crystal & system & theory & remark & energy of the same dissociation (from the separated reactants to its lowest product found, which may be bonded otherwise than in the equation) [eV] \\
\hline
clean NiO(100) & etch step HF(g) → HF (on 1 Ni) (HF splitting its H-F bond, starting over Ni and O), 1.38 nm² supercell & r2SCAN+rVV10 & not checked against measurements; no Hubbard U & -0.73 \\